Ca2 O6 Sn1 Zr1 in Amm2, orthorhombic
functional: BLYP
calculated direct band gap: 2.763 eV

Ge1 Ti1 in F$\bar{4}$3m, cubic, using the SnGe cell parameters
functional: PBE
average distance from each atom to its closest neighbor: 2.693 Å
average nearest-neighbor distance at the 4-coordinate Ti site: 2.693 Å